Computed values

silicon carbodiimide nitride (Aea2), rhenium substituting for silicon; r2SCAN (remark: this charge state isn't settled); Re–N nearest-neighbour bond length for charge -1: 1.93 angstrom; Re dopant offset from the lattice site at q = -1: 0.44 angstrom
amorphous InGaZnO4 with 6.9 OH per nm², band of the rock of CH3 bonded to C (mixed with the twist of CH2 bonded to C and Zn; the higher in wavenumber of 2 such; one mode per cell) at the reacting site before the step O-H* + O-ZnEt* → (O)2Zn* + C2H6 (earlier: ZnEt2 binds at O-H and loses Et as C2H6), 1.2 nm² cell; r2SCAN+rVV10 (remark: one small patch, and a learned potential made the glass); assigned motion's contribution to the vibrational band: 44 %
gaseous BCl2(NMe2), name: dichloro(dimethylamino)borane; G0W0@ωB97X-D3(BJ)//ωB97X-D3(BJ); ionisation energy of occupied level 1, counted from the highest, degenerate levels grouped: 9.9 eV; ionisation energy of occupied level 2, counted from the highest, degenerate levels grouped: 11.2 eV; ionisation energy of occupied level 3, counted from the highest, degenerate levels grouped: 11.8 eV; ionisation energy of occupied level 4, counted from the highest, degenerate levels grouped: 12.2 eV; ionisation energy of occupied level 5, counted from the highest, degenerate levels grouped: 13.1 eV; ionisation energy of occupied level 6, counted from the highest, degenerate levels grouped: 13.7 eV
amorphous In-Zn oxide (In:Zn = 1:5), O atom (bonded to 4 Zn; 2.76 Å from the defect) at an O vacancy with one H 4.0 Å away (charge -1; as H on metal; the missing O was bonded to 4 Zn; the metals nearest to the vacant site are In at 1.9 Å, Zn at 2.0 Å, Zn at 2.0 Å, Zn at 2.0 Å and In at 3.2 Å); r2SCAN (remark: such values missed their lab check; a learned potential made the glass; it may ionize in a larger cell; metals trap two of the electrons, and in HSE06 such forms are almost never as stable as charge +1); ¹⁷O C_Q: -2.15 MHz; asymmetry parameter η of the electric field gradient tensor: 0.70
diffusion of the interstitial Cu along the Σ9 (221)[1-10] symmetric tilt grain boundary in rock-salt TiN; r2SCAN (remark: not checked against measurements); defect segregation energy with respect to bulk TiN (negative = bound): -6.41 eV
reaction Ti(N(CH3)2)4* → Ti(N(CH3)2)3* + N(CH3)2* on Si-terminated C54-TiSi2(111) precovered with 3.9 N(CH3)2 per nm², A = 1.82 nm²; RPBE//rev-vdW-DF2 (remark: the search may have missed a lower arrangement of the layer; the reactant is unbound in this method, so this means little); forward activation barrier from the adsorbed reactant: 3.32 eV
gas-phase abstraction Co(Me-amd)2 + H → Co(CH3NC(CH2)NCH3)(Me-amd) + H2, Me-amd: N,N'-dimethylacetamidinate; ωB97M-V//ωB97X-D3(BJ); Eckart tunnelling factor κ at 100 °C for the highest TS: 4.7; Eckart tunnelling factor κ at 200 °C for the highest TS: 2.5; Eckart tunnelling factor κ at 300 °C for the highest TS: 1.9; Eckart tunnelling factor κ at 400 °C for the highest TS: 1.6
bixbyite diindium trioxide, arsenic substituting for oxygen, 1E20 defects/cm3 of charge +3, As shifted off its lattice site (interstitial-like, adjacent vacancy), phonon scattering by carriers not included; HSE06 (partly with r2SCAN force constants) + T-matrix and Boltzmann transport (remark: the same calculation in r2SCAN missed its lab check on dopants that give free carriers; the defect's scattering is probably a little low); 300 K lattice thermal conductivity with phonon MFPs boundary-limited to 20 nm: 2.75 W m-1 K-1; 300 K lattice thermal conductivity with phonon MFPs boundary-limited to 100 nm: 3.71 W m-1 K-1; 300 K lattice thermal conductivity with phonon MFPs boundary-limited to 1000 nm: 5.48 W m-1 K-1